Simulation summary

We ran MPB, on r2SCAN with the gap of HSE06 on CaSiN<sub>2</sub> (space group I-42d) and found that its shortest anomalous-dispersion wavelength λ<sub>min</sub> of a waveguide is 573 nm.
We ran MPB, on r2SCAN+rVV10 with the gap of HSE06 on Bi<sub>2</sub>BeB<sub>2</sub>O<sub>7</sub> (space group P-42<sub>1</sub>m) and found that its shortest anomalous-dispersion wavelength λ<sub>min</sub> of a waveguide is 609 nm.